Simulation summary

Q: What does DFT-r2SCAN give for CGe<sub>2</sub>Mo<sub>2</sub>Sr (P4/mmm, no. 123)?
A: The interband imaginary permittivity ε″ at 3 eV is 16 and the interband imaginary permittivity ε″ at 5 eV is 8.3.

Q: What does DFT-r2SCAN give for CoRu (Pmma, no. 51)?
A: The reflectance at a wavelength of 450 nm is 72 %, the reflectance at a wavelength of 550 nm is 69 %, the reflectance at a wavelength of 633 nm is 70 % and the reflectance at a wavelength of 650 nm is 70 %.

Q: What does r2SCAN+rVV10 give for TlPSeS2 (Immm)?
A: The enthalpy of formation is -0.36 eV atom⁻¹.

Task: estimate the r2SCAN+U result for Mn<sub>2</sub>O<sub>6</sub>V (P4<sub>2</sub>/mnm, no. 136).
Answer: T<sub>C</sub> 153 K, mean-field estimate of the ordering temperature 281 K, Θ<sub>CW</sub> 79 K, energy width of the spin-wave spectrum 295 meV, spin-wave stiffness 47 meV Å² and exchange stiffness 1.6 pJ/m